Formula & Space group & Functional & Volume [Å³ per atom] \\
\hline
Ca$_2$Mn$_2$Ge$_2$N & C2/m & DFT (r2SCAN) & 18 \\
BaAg$_3$Sn & Imma & DFT (r2SCAN) & 27 \\
La$_2$ScMg & Imm2 & DFT (r2SCAN) & 31 \\
Mg$_3$Pd$_5$Ag & P6$_3$/mcm & DFT (r2SCAN) & 16 \\
SrCrReO$_6$ & P312 & r2SCAN+U & 14 \\
CsCuAuS$_2$ & Cmme & r2SCAN+rVV10 & 25 \\
MgCoGe & P4/nmm & DFT (r2SCAN) & 15 \\
Ca$_2$Rh$_4$AuSb$_3$ & P$\bar{4}$m2 & DFT (r2SCAN) & 21 \\